Calculated properties

crystal; space group; system; functional; remark; result
Si; Fd-3m; Pd on Si's site at the perfect 60° dislocation, Burgers vector 1/2⟨110⟩, line along ⟨110⟩, glide plane (111), core structure: glide set, with a 5/7 ring and its core atoms paired along the line, one defect per 15.4 Å of line; HSE06 on r2SCAN geometries; the same calculation in r2SCAN missed its lab check; "Eb to the dislocation (Eb > 0 attractive), EF − E_VBM = 0.23 eV 2.01 eV; Eb to the dislocation (Eb > 0 attractive), EF − E_VBM = 0.73 eV 2.14 eV"
SiC (silicon carbide); #186; Cu substituting for Si at an a-type threading edge dislocation (TED), 4H form, slip vector 1/3⟨11-20⟩ on (1-100), line sense along [0001], best core structure found by energy, defect repeat distance along the line 10.1 Å; HSE06 on r2SCAN geometries; "the same calculation in r2SCAN missed its lab check in Si; may not be converged with the cell's size; a better reconstructed core would probably bind less"; "Eb to the dislocation (q = -1, Eb > 0 attractive) 3.05 eV; Eb to the dislocation (q = 0, Eb > 0 attractive) 2.97 eV"